Simulation summary

Calculations on Ti3Tc2Os2Sb2 [R-3m] with r²SCAN yield a calculated density of 10.45 g/cm^3, an E_coh of 5.71 eV/atom and a DOS at EF of 0.529 per eV per atom.

With r²SCAN, we obtain for the (100) surface of MnHfF6 [Fm-3m] an ionization potential (IP) of 7.0 eV.

With r²SCAN, we obtain for LaTa2NbN6 [#2] an atomic volume of 14 Å³ per atom.

Calculations on Ba4CuN3 [P2/m] with r²SCAN yield a net magnetization of 0.0 μB per atom.

With r2SCAN+rVV10, we obtain for MgAlPO [#44] a net magnetization of 0.0 μB per atom.

Calculations on YNbF6 [#12] with r²SCAN yield a calculated density of 4.13 g/cm^3, an E_hull (compound itself excluded from the hull) of 85 meV atom⁻¹ and an E_coh of 5.69 eV/atom.

Calculations on Ba3Ir2O9 [#166] with HSE06 yield a calculated energy band gap of 2.0 eV.

Calculations on CoFeSc2GaO7 [#51] with r2SCAN+U yield a maximum atomic magnetic moment μ_max of 3.79 μ_B and an energy of the lowest non-ferromagnetic order relative to the ferromagnetic state of -125 meV per magnetic atom.

With r²SCAN, we obtain for Co2Pd16Ge9 [#38] a bulk elastic modulus of 159 GPa.

With r2SCAN+rVV10, we obtain for Al2Sn3N4 [#156] a formation energy per atom of -0.7 eV/atom.

Calculations on K5Ga2O5(NO3) [#190] with HSE06 yield a calculated energy band gap of 2.8 eV.

Calculations on W3Te [#129] with r²SCAN yield a shear elastic modulus of 42 GPa and an elastic modulus (E) of 104 GPa.